Computed values

Formula; System; Theory; Remark; Harm. freq. [cm^-1]
OH-terminated amorphous SiO2 (4.1 OH nm⁻²); band of the O-H stretch of hydrogen-bonded OH bonded to Hf and Si (one mode per cell) at the reacting site after the step O-H* + (O)2Hf(NEtMe)2* → (O)3Hf(NEtMe)* + HNEtMe (earlier: Hf(NEtMe)4 binds at O-H and loses NEtMe as HNEtMe, then the grafted group loses NEtMe as HNEtMe to another O-H), 1.5 nm² supercell; PBEsol; "such values missed their lab check in r2SCAN+rVV10; one small patch, and a learned potential made the glass; the product may have lower forms"; 3323